Computed values

Zr2Cd (I4/mmm) by r²SCAN (remark: without LO-TO splitting) -> highest zone-center phonon 173 cm-1
Sc2SiTe (R-3m, No. 166) by PBEsol with spin–orbit coupling -> phonon energy below which half of the resistivity at 77 K lies 13 meV